First-principles data

crystal	case	functional	remark	result
missing O atom with F added, near the boundary of amorphous SiO₂ on amorphous InGaZnO₄	0.3 Å into the amorphous SiO2 from interface 1	r²SCAN	one site in one model; not checked against measurements	binding energy (positive if bound) relative to a free F atom (charge +1 before and after) 6.71 eV
missing O atom with F added, near the boundary of amorphous Al₂O₃ on amorphous InGaZnO₄	1.6 Å into the amorphous InGaZnO4 from interface 2	HISS	one site in one model; includes a wider rearrangement of the stack; a lower structure may be missing; not checked against measurements	binding energy (positive if bound) relative to a free F atom (Fermi level at the VBM of amorphous InGaZnO4) 1.90 eV; binding energy (positive if bound) relative to a free F atom (Fermi level at mid-gap of amorphous InGaZnO4) 3.68 eV